Simulation summary

With r²SCAN, we obtain for N on O's site in amorphous In-Ga-Zn oxide (In:Ga:Zn = 1:3:2) (charge 0, with N bonded to Zn at 1.90 Å, Ga at 1.90 Å, In at 2.21 Å) (remark: a learned potential made the glass) a Bader charge on that N atom of -1.14 e.
With r²SCAN, we obtain for one N atom replacing one O atom in amorphous In-Ga-Zn oxide (In:Ga:Zn atomic ratio 1:2:1) (defect charge state 0, first coordination shell of N: 2 Ga at 1.92 and 1.94 Å, 1 Zn at 2.09 Å) (remark: a learned potential made the glass) a Bader charge on that N atom of -1.15 e.